First-principles data

Crystal, Space group, Theory, Result
6H SiC(0001)B/cubic HfO₂(111) junction, -, r2SCAN+rVV10, ideal work of separation 2.62 J/m2; minimum interfacial distance 1.93 Å; interface dipole potential 1.52 eV
cubic ZrOS(110)/orthorhombic CaZrO₃(001) junction, -, r2SCAN+rVV10, ideal work of separation 1.77 J/m2; minimum interfacial distance 2.00 Å; interface dipole potential 1.45 eV
tetragonal ordered Zr₀.₈Ti₀.₂N, I4/m, r2SCAN, smallest supercell area lattice-matched to diamond(001) within 2% 51 Å²; lattice-mismatch strain for the best simple fit to a diamond(001) substrate 11.1 %
P63mc ZnO(10-10) on P4/mbm RbAlF4(100), -, r2SCAN+rVV10, ideal work of separation 0.869 J/m2; minimum interfacial distance 1.90 Å; interface dipole potential -0.157 eV